Simulation summary

- SrPtAuGa₂ [P4/nmm]: r2SCAN ε_2^inter(3 eV) 5.2, ε_2^inter(5 eV) 5.0
- HfFeGe [I4/mmm]: r2SCAN average interband contribution to Im(ε) in the 800–2500 nm range 29
- C₉H₁₀N₂O [P-1]: r²SCAN+rVV10 electron effective mass m* along a direction tilted 18° from the reciprocal axis b* 4.3 m_0, conduction-band effective mass at 4° from the c axis 5.1 m_0, electron eff. mass (9° off the (100) normal) 24 m_0
- Sr₂AmNbO₆ [P2₁/c]: r2SCAN theoretical band-gap energy 0.45 eV
- Sr₂H₃I [P-3m1]: HSE06 theoretical band-gap energy 3.00 eV
- La₄Zn [I4/mmm]: r2SCAN colour parameter L* 84, CIELAB a* (+ red, − green) 0.00, colour coordinate b* -3, C* 3
- C₆H₁₀Cu₂N₂₀ [P2₁/c]: HSE06 theoretical lowest direct bandgap 2.65 eV
- Pd5SnSe2 [I4/mmm]: r²SCAN+rVV10 bulk modulus 62 GPa